1. Cd2STe (P3m1), P3m1 ordering, 38% unlike pairs: PBE+D3(BJ) energy measured from that of the P3m1 ordering with an unlike-pair fraction of 25% 1.317 meV per atom
2. HfSSe (P3m1), P3m1 ordering, 50% unlike pairs: r2SCAN (remark: doubtful: it includes the strain energy of another functional's geometry) energy measured from that of the P3m1 ordering with an unlike-pair fraction of 25% -2.416 meV per atom
3. HgZnSe2 (P3m1), P3m1 order with 12% unlike pairs: r2SCAN energy measured from that of the P3m1 ordering with an unlike-pair fraction of 25% -1.232 meV per atom
4. SnSiC2 (P3m1), P3m1 ordering, 38% unlike pairs: PBE (remark: doubtful: it includes the strain energy of another functional's geometry) energy measured from that of the P3m1 ordering with an unlike-pair fraction of 25% -6.958 meV per atom
5. Zn2STe (P3m1), P3m1 ordering, 38% unlike pairs: PBEsol+U (remark: doubtful: it includes the strain energy of another functional's geometry) energy measured from that of the P3m1 ordering with an unlike-pair fraction of 25% 2.374 meV per atom
6. Pt4S3Se5 (P3m1), P3m1 ordering, 12% unlike pairs: SCAN (remark: doubtful: it includes the strain energy of another functional's geometry) energy measured from that of the P3m1 ordering with an unlike-pair fraction of 25% -0.449 meV per atom
7. Ga5Al3As8 (P3m1), P3m1 order with 38% unlike pairs: LDA (remark: doubtful: it includes the strain energy of another functional's geometry) energy measured from that of the P3m1 ordering with an unlike-pair fraction of 25% 0.588 meV per atom
8. Mg3Zn5O8 (P3m1), P3m1 ordering, 38% unlike pairs: PBE (remark: doubtful: it includes the strain energy of another functional's geometry) energy measured from that of the P3m1 ordering with an unlike-pair fraction of 25% -1.036 meV per atom
9. Ga4Te2SeS (P3m1), P3m1 ordering, 12% unlike pairs: HSEsol (remark: doubtful: it includes the strain energy of another functional's geometry) energy measured from that of the P3m1 ordering with an unlike-pair fraction of 25% 0.146 meV per atom
10. GaAlN2 (P3m1), P3m1 ordering, 50% unlike pairs: PET-OMAD-S (machine-learned potential) energy measured from that of the P3m1 ordering with an unlike-pair fraction of 25% 0.064 meV per atom
11. InGaN2 (P3m1), P3m1 order with 12% unlike pairs: PBEsol+D3(BJ) (remark: doubtful: it includes the strain energy of another functional's geometry) energy measured from that of the P3m1 ordering with an unlike-pair fraction of 25% -0.172 meV per atom
12. In4Te2SeS (P3m1), P3m1 order with 12% unlike pairs: PBE+D3(BJ) energy measured from that of the P3m1 ordering with an unlike-pair fraction of 25% -0.708 meV per atom
13. Ga3Al5N8 (P3m1), P3m1 order with 12% unlike pairs: SevenNet-0 (machine-learned potential) energy measured from that of the P3m1 ordering with an unlike-pair fraction of 25% 2.385 meV per atom
14. MoSiC2 (P3m1), P3m1 ordering, 12% unlike pairs: PET-MAD-S 1.6 (machine-learned potential) energy measured from that of the P3m1 ordering with an unlike-pair fraction of 25% -23.10 meV per atom
15. InGaP2 (P3m1), P3m1 ordering, 50% unlike pairs: revPBE+D3(BJ) (remark: doubtful: it includes the strain energy of another functional's geometry) energy measured from that of the P3m1 ordering with an unlike-pair fraction of 25% 0.731 meV per atom